DFT results

compound  symmetry  system  theory  remark  bulk elastic modulus [GPa]
orthorhombic CsRbAu2Te2  Pmm2  periodic 1/1 multilayer  PET-OMat-S (machine-learned potential)  doubtful: it relaxed to a cell whose proportions differ from the given one's by over 8%  10
hexagonal AgAuTl2O4  P-6m2  -  SevenNet-0 (machine-learned potential)  -  88
monoclinic In4AsPSb2  Pm  periodic 1/1 multilayer  SevenNet-0 (machine-learned potential)  -  38
orthorhombic In4N2SbAs  Pmm2  periodic 1/1 multilayer  MACE-MPA-0 (machine-learned potential)  -  67